Computed values

2-atom niobium cluster adsorbed on the α-cristobalite SiO2(101) surface bearing 2.4 trimethylsiloxy and 2.4 OH groups per nm² by r2SCAN+rVV10 (remark: this method missed its lab check; reactions weren't searched for, so a lower one may exist) → ΔE (surface-bond-breaking vs lowest-energy intact configuration) -3.14 eV
a 4-atom Pd cluster on TiN(111), with a full layer of F in the places of the next N by r2SCAN+rVV10 (remark: an idealized termination; this method missed its lab check; reactions weren't searched for, so a lower one may exist) → ΔE (surface-bond-breaking vs lowest-energy intact configuration) -0.73 eV